gas-phase protolysis NiCp2 + HCOOH → Ni(HCOO)Cp + CpH
functional: PBE0-D3(BJ)//ωB97X-D3(BJ)
remark: the same calculation in ωB97M-V missed its lab check on activation energies
H(TS) − H(separated reactants) at 298 K on the triplet (S = 1) surface: 54.3 kJ/mol

bare Mo(110) surface, reaction [C4H9O3P]H* + MoOCl4 → [C4H9O3P]MoOCl3* + HCl at a full inhibitor layer of butylphosphonic acid (bound by BuPO3H2 → PC4H10O3* + ½ H2; 5.9 per nm²), less one molecule per cell,, 1.54 nm² supercell
functional: r2SCAN+rVV10
remark: not checked against measurements; from a constrained structure, not a true saddle; its electronic state is in doubt; the reference layer relaxed to a lower form
transition-state energy relative to the separated reactants: 0.69 eV

cubic Ag3Pt (space group Pm-3m), (111)-oriented single crystal, current direction [10-1], completely diffuse boundary scattering at the surfaces
functional: r2SCAN + a Boltzmann size-effect model
remark: not checked against measurements; its bulk resistivity comes from a calculation that missed its lab check
resistivity at 295 K for a film thickness of 5 nm: 12.6 μΩ cm
resistivity at 295 K for a film thickness of 10 nm: 7.78 μΩ cm
resistivity at 295 K for a film thickness of 20 nm: 5.24 μΩ cm

gaseous InCl(NEtMe)⁻, singlet, anion of: chloro(ethylmethylamido)indium
functional: ωB97X-D3(BJ)
charge on the In atom from Hirshfeld population analysis (HPA): 0.00 e
charge on the Cl atom from Hirshfeld population analysis (HPA): -0.50 e
NMeEt ligand charge (Hirshfeld): -0.50 e

monoclinic HfO2 (space group P21/c), In–vacancy complex (In(Hf)–v(O)), charge -2, spin 1/2, on the O site with 3 Hf at a mean 2.08 Å, about C1 symmetry, nucleus: Hf with 7 O at 2.05 to 2.23 Å, 3.42 Å from the atom with the most spin
functional: PBEsol on HSE06 geometries
remark: hardly checked against measurements for such a metal; the orbital term is left out, and may be large; the isotropic part lacks core polarization
A_iso(¹⁷⁷Hf): 23.2 MHz
dipolar ¹⁷⁷Hf hyperfine coupling constant T (A∥ = a_iso + 2T): -0.78 MHz

tetragonal GeHfTe (space group P4/nmm), structure optimized with r2SCAN
functional: PBEsol + Boltzmann transport with a constant relaxation time
remark: the same calculation in r2SCAN missed its lab check on Hall coefficients for a constant mean free path; so anisotropic that a polycrystal's value can lie far from the mean
ordinary Hall coefficient for B ∥ a and ω_cτ ≪ 1 at 295 K (R_H < 0 for electrons): -3.39 ×10⁻¹⁰ m³/C
normal Hall coefficient at 295 K in a weak magnetic field parallel to c (negative for n-type conduction): 2.56 ×10⁻¹⁰ m³/C
ordinary R_H at 295 K (low-field limit, directional average, negative if electron-like): -1.41 ×10⁻¹⁰ m³/C

amorphous Al2O3 with a surface fluorine density of 7.2 nm⁻², N atom (bonded to N) of intact adsorbed N2O, 0.90 nm⁻² coverage
functional: HSE06 ΔSCF on r2SCAN+rVV10 geometries
remark: not checked against measurements; one small patch, and a learned potential made the glass; the surface is metastable, as it has a lower form; less sure, as electrons probably drifted into a level that the hole pulls down
N 1s core-electron binding energy shift (ΔCEBE) relative to N bound to N in an isolated N2O molecule: 1.00 eV

interstitial Cl in amorphous In-Ga-Zn-O with an In:Ga:Zn atomic ratio of 5:1:3, at a site where it rests at charge -1 as a chloride ion, with Cl bonded to In at 2.38 Å, Zn at 2.50 Å, Ga at 2.67 Å, Fermi level at the conduction band minimum, against ½Cl2
functional: HSE
remark: a learned potential made the glass; not checked against measurements; one site in one model
formation energy in charge state -1: -0.43 eV

wurtzite AlN with Ca on 8.33% of the cation sites and Hf on 8.33% of the cation sites, (0001) film at 0% biaxial strain, one quasi-random Al40Ca4Hf4N48 cell, single domain
functional: LDA
remark: not checked against measurements
piezoelectric constant e33: 1.91 C m⁻²
piezoelectric constant e31: -0.71 C m⁻²
piezoelectric constant e15: -0.38 C m⁻²
effective thin-film piezoelectric coefficient e31,f: -1.57 C m⁻²

a-InGaZnO4, Zn atom (neighbours O at 1.98, 2.00, 2.03, 2.10 and 2.40 Å; nearest metal Ga at 2.88 Å; 4.21 Å from the defect) at an O vacancy holding two H (charge +1; as two H on metals; the missing O was bonded to 2 In, 1 Ga and 1 Zn; nearest metals In at 2.1 Å, Zn at 2.2 Å, Ga at 2.3 Å, In at 2.7 Å and Zn at 3.1 Å)
functional: LAK on r2SCAN geometries
remark: a learned potential made the glass; the structure isn't a minimum in HSE06; the isotropic part lacks core polarization; this form is never the stable one in HSE06
zinc-67 isotropic hyperfine constant: 11.5 MHz
⁶⁷Zn hyperfine principal value (smallest in magnitude): 8.9 MHz
⁶⁷Zn hyperfine coupling A_yy (intermediate-magnitude principal value): 10.2 MHz
⁶⁷Zn hyperfine tensor eigenvalue of greatest magnitude: 15.3 MHz

amorphous gallium-zinc oxide (5:1 Ga:Zn), O atom (bonded to 3 Ga; 3.25 Å from the defect) at an O vacancy holding two H (charge +2; as one H on metal and a hydroxyl; the missing O was bonded to 2 Ga and 2 Zn; nearest metals Ga at 1.8 Å, Zn at 2.2 Å, Ga at 2.3 Å, Zn at 2.5 Å and Ga at 3.2 Å)
functional: r²SCAN
remark: such values missed their lab check; a learned potential made the glass
¹⁷O quadrupole coupling constant (C_Q): 6.13 MHz
quadrupolar asymmetry parameter η_Q: 0.63

wurtzite Ga0.75Sc0.25N with 25% Al on the cation sublattice, zero external stress, random alloy modelled by one Ga24Sc12Al12N48 SQS
functional: GGA-PBEsol
remark: not checked against measurements
stiffened longitudinal acoustic velocity along c: 7.63 km s⁻¹

perovskite SrTiO3/CaZrO3 (111) superlattice, 3 and 1 cation planes in turn, stress-free, space group R3, pseudocubic axes a ≤ b ≤ c, single domain at 0 K and fixed strain
functional: GGA-PBEsol
remark: the same calculation in r2SCAN+rVV10 missed its lab check; the cell is polar, so this may be a frozen ferroelectric's response; omits the quantum motion that keeps real SrTiO3 non-polar
lowest principal value of the static dielectric constant κ: 61.6
second-largest principal static dielectric constant: 71.7
max. principal static k-value: 72.3

Co at the Σ11 (332)[1-10] symmetric tilt grain boundary in fcc Cu, substituting on the most open Cu site, one solute atom per 1.20 nm²
functional: r²SCAN
remark: this method missed its lab check
ΔE_seg (bulk Cu substitutional reference, negative = exothermic segregation): 0.07 eV

clean (100)-oriented TiN surface, RuO4 adsorbed on a full inhibitor layer of 1,2,4-triazole (bound by triazole → C2H2N3* + ½ H2; 5.6 per nm²), less one molecule per cell,, 10 Pa gas pressure, 1.78 nm² cell
functional: transition-state theory on r2SCAN+rVV10
remark: not checked against measurements; with estimated vibrations
base-10 logarithm of the equilibrium fractional coverage of the intact adsorbate at 250 °C, without reactions: 0.0

N on C's site in a stack of monoclinic HfO2(001) between Ti3AlC(001) electrodes, 6-fold Ti-coordinated site in the electrode, 2.1 Å from interface 1, 7.5×10¹³ cm⁻²
functional: r²SCAN
remark: one site in one model; not checked against measurements
formation energy at the electrode's Fermi level (against N2 molecules and graphite): -2.06 eV

gaseous MgC11H21NO3 in the saturated vapor over solid Mg2(dmamp)2(acac)2, molecular solid crystallizing in P-1, primitive cell containing 1 formula unit
functional: PBE0-D4//rev-vdW-DF2
remark: the same calculation in rev-vdW-DF2 missed its lab check on differences between like compounds; melting and decomposition are ignored; this method overstates metal-organics' vapor pressures, on average over tenfold
molar fraction at a saturation vapour pressure of 1 Torr: 2.5e-10

(100)-oriented orthorhombic Hf0.5Zr0.5O2 on amorphous SiO2, O atom (bonded to 1 Si at 1.60 Å and 1 Zr at 2.04 Å with an angle of 103°; 0.9 Å into the amorphous SiO2 from the interface) in a stack
functional: HSE06 ΔSCF
remark: atoms' shifts narrowly missed their lab check; one small model of the interface; the alloy is an ordered stand-in; includes this model's interface dipole
O 1s XPS chemical shift referenced to the mean line in the interior of the orthorhombic Hf0.5Zr0.5O2: -0.44 eV

gas-phase proton-transfer reaction Al(CH3)3 + H2O2 → Al(CH3)2(OOH) + CH4
functional: PBE0-D3(BJ)//ωB97X-D3(BJ)
ΔH_r(T = 298 K): -149.0 kJ/mol

a-InGaZnO (In:Ga:Zn = 4:2:3), O atom (bonded to 2 In and 2 Zn at 1.92 to 2.35 Å), no defects, quench #4
functional: HSE06 on r2SCAN geometries
remark: such values missed their lab check; a learned potential made the glass
¹⁷O quadrupole coupling constant (C_Q): 4.75 MHz

bare W(110), reaction [C4H7O]* + MoOCl4 → Cl* + [C4H7O]MoOCl3* at a full inhibitor layer of butanal (bound by butanal → C4H7O* + ½ H2; 4.0 per nm²), 1.48 nm² cell, gas at 10 Pa
functional: transition-state theory on rev-vdW-DF2//r2SCAN+rVV10
remark: not checked against measurements; from a constrained structure, not a true saddle; the adsorbed precursor is ionized, so this holds only at about one per cell; the product can fall back, so it assumes a further step that takes 1 s; the top may be a constrained point on the way into the layer; with estimated vibrations
log10 of net reaction events per site per second at 250 °C, disregarding competing reactions: -1.9
log10 of net reaction events per site per second at 400 °C, disregarding competing reactions: -4.7
log10 of net reaction events per site per second at 550 °C, disregarding competing reactions: -6.4

CH3C(C)CHC(CH3)CHO(ads) → CH3C(C)CHC(CH3)CO(ads) + H(ads) on the Ru(0001) surface
functional: RPBE//rev-vdW-DF2
reaction barrier measured from the adsorbed reactant: 0.09 eV

gas-phase dissociation Ir(EtCp)(C2H4) → Ir(EtCp) + C2H4
functional: B2GP-PLYP-D3(BJ)//ωB97X-D3(BJ)
remark: not checked against measurements
dissociation energy at 0 K: 3.21 eV

O vacancy with added NH near the a-HfO2/a-InGaZn4O7 interface, 0.2 Å deep in a-HfO2, measured from interface 1
functional: HSE
remark: one site in one model; the passivant doesn't stay bonded at the defect; this method missed its lab check
isotropic N-14 hyperfine coupling constant of the atom with the largest spin density, charge state +1: 20.9 MHz

Cl/GaAs(110) with 11.8 Cl atoms nm⁻² adsorbed on the originally clean surface, removal of one surface atom as GaCl3(g), 1.35 nm² surface cell
functional: r2SCAN+rVV10
remark: not checked against measurements; a rebuilt layer, which a real surface needn't reach; an upper bound
removal energy at the easiest site found, with any ligands taken from the surface: 0.73 eV

CH3O on Ni/Si-terminated NiSi(111)
functional: rev-vdW-DF2
remark: this method missed its lab check
energy of formation from CH4(g), H2O(g) and H2(g): -0.37 eV

SiI4/NiSi2(111) (Si-terminated)
functional: r2SCAN+rVV10//rev-vdW-DF2
remark: the same calculation in rev-vdW-DF2 missed its lab check on binding energies; an adsorbate has partly split
harmonic Gibbs free energy of adsorption at 10 Pa and 200 °C: 0.49 eV
harmonic Gibbs free energy of adsorption at 10 Pa and 300 °C: 0.74 eV
harmonic Gibbs free energy of adsorption at 10 Pa and 400 °C: 0.98 eV

the reaction Ir(MeCp)* + O* → Ir* + cyclo[C(CH3)(O)CHCHCHCH]* on Ir(111)
functional: harmonic transition-state theory on rev-vdW-DF2
remark: this method missed its lab check on barriers; the saddle is only one stage's, and another may be higher; a much lower path may exist; DFT didn't follow the whole path
log10 of the site-normalized forward rate constant in s⁻¹ at unit coverages, 200 °C: -8.9
log10 of the site-normalized forward rate constant in s⁻¹ at unit coverages, 300 °C: -5.3
log10 of the site-normalized forward rate constant in s⁻¹ at unit coverages, 400 °C: -2.8
log10 of the reverse rate coefficient in s⁻¹ per surface site at 300 °C, for unit coverages of the reacting species: 6.2

B32 LiAl(111)-Al surface, clean and flat, cut leaving the top layer 0.92 Å over a (Li) layer, smallest surface repeat unit
functional: r2SCAN + Boltzmann transport
remark: this method missed its lab check on pure metals
fraction of drift momentum lost in surface scattering, 1 - p (0 if specular): 0.755
surface-scattering contribution to the resistivity–thickness product per surface, thick-film limit: 57.25 μΩ cm nm
1 - p, unrelaxed (0 for a specular surface): 0.758
excess resistivity × film thickness per surface, thick-film limit, assuming completely diffuse surface scattering: 75.81 μΩ cm nm

amorphous Si3N4 with 4.3 NH2 and 4.3 NH per nm², C atom (in C7H6O; bonded to H and 2 C; one of 5 alike) of reacted benzaldehyde (inserted into a surface Si-N bond), coverage 0.86 per nm²
functional: r2SCAN on r2SCAN+rVV10 geometries
remark: one small patch, and a learned potential made the glass; the surface is metastable, as it has a lower form; other products may be lower
ground-state Bader charge of C: 0.14 e
net Bader charge of the core-ionized carbon atom, core-hole charge included: -1.23 e
ΔN_Bader of the adsorbate (core-hole state minus ground state, overestimates charge transfer): 0.14
initial-state C 1s CLS range over like atoms (max − min): 0.10 eV

gaseous tetracarbonylnickel (Ni(CO)4), C atom (bonded to O and Ni; one of 4 alike), isolated, in vacuum
functional: HSE06 ΔSCF on r2SCAN+rVV10 geometries
remark: its lab check passed, but lacked some of these elements
C 1s CEBE (vs. vacuum, calibrated to one measured line): 294.38 eV
ΔBE(C 1s) vs. gas-phase CH4 (reference C bonded to 4 H): 3.54 eV

SiF2 on Co/Si-terminated CoSi2(110)
functional: optB88-vdW//rev-vdW-DF2
remark: the same calculation in rev-vdW-DF2 missed its lab check
energy of adsorption (negative = exothermic): -1.90 eV
energy of formation from HF(g), SiH4(g) and H2(g): -3.09 eV